First-principles data

[GW (G0W0 from PBE)] GaYN2 in P3m1, #156: calculated Eg^dir = 1.799 eV
[PET-OMAD-S (machine-learned potential)] InLiH2F2 in R3m: cell volume per atom = 11 A^3/atom